{"formula": "YScRhPt", "sg": "P4mm", "case": "neutral Y-on-Sc antisite, 32-atom cell, from the pure elements", "xc": "DFT-PBEsol", "defect formation enthalpy ΔHf [eV]": 0.31}
{"formula": "Ru7Co", "sg": "P-6m2", "xc": "DFT-r2SCAN", "N(E) within ~0.2 eV of EF [states/eV per atom]": 0.834, "near-EF spin polarization [%]": -5.22, "Voigt–Reuss–Hill shear modulus [GPa]": 182.7, "Young's modulus E in the Hill approximation [GPa]": 458.7, "C11 [GPa]": 569.1, "C12 [GPa]": 196.2}
{"formula": "Nb2WReSe8", "sg": "Pmm2", "case": "substitutional Te on the Se site (site 3 of 4), substitution level 1/16", "xc": "HSE06+D3(BJ)", "near-EF spin polarization [%]": -23.59}
{"formula": "Tl2ZrBr6", "case": "(001) film, ≈12-Å-thick layer with the outermost Br substituted by I, indices in the ordered crystal's lattice basis", "xc": "DFT-r2SCAN", "ionisation energy [eV]": 6.56}
{"formula": "LiZn2GaO4", "sg": "I-42m", "case": "neutral Li-on-Zn antisite, 32-atom cell, from the pure elements", "xc": "DFT-PBEsol", "defect formation enthalpy ΔHf [eV]": 0.92}
{"formula": "Zr2Pt2GaBi", "sg": "I-42d", "case": "substitutional Tl on the Ga site, substitution level 1/4", "xc": "optB88-vdW", "remark": "doubtful: it includes the strain energy of another functional's geometry", "substitution energy [eV]": 1.05}
{"formula": "Rb2N3I", "sg": "P4/mbm", "case": "substitutional Se on the N site (5-fold site), substitution level 1/12", "xc": "DFT-HSE06", "substitution energy [eV]": 1.72}
{"formula": "lithium tetrahydroborate", "sg": "Ama2", "xc": "TASK", "calculated largest energy gap near the Fermi level [eV]": 7.455, "calculated energy gap between occupied and unoccupied states [eV]": 7.455}
{"formula": "ScCoSn4", "sg": "Fmmm", "case": "neutral Sc-on-Sn antisite (site 2 of 2), pure-element reservoirs, 24-atom supercell", "xc": "PET-MAD-S 1.6 (machine-learned potential)", "defect formation enthalpy ΔHf [eV]": -1.20}
{"formula": "ZrZn3", "sg": "P63/mmc", "xc": "MS-B86bl", "remark": "doubtful: it includes the strain energy of another functional's geometry", "heat of formation [eV/atom]": -0.31}
{"formula": "Zr2Pd2Ag2InAl", "sg": "P-4m2", "case": "neutral Al-on-In antisite, 32-site supercell", "xc": "mBEEF", "N(E) within ~0.4 eV of EF [states/eV per atom]": 0.411}
{"formula": "RbMgBO3", "sg": "P213", "case": "neutral B interstitial, 24-atom cell", "xc": "EV93", "net spin magnetic moment per cell [Bohr magnetons]": 1, "largest on-site spin moment [Bohr magnetons]": 0.126, "median optical transition energy [eV]": 11.52}